DFT results

hexagonal tungsten monocarbide in P6̄m2, +2.4% shear strain between [1-100] and [11-20]
functional: DFT (PBEsol)
remark: without LO-TO splitting
highest zone-center phonon: 627 cm⁻¹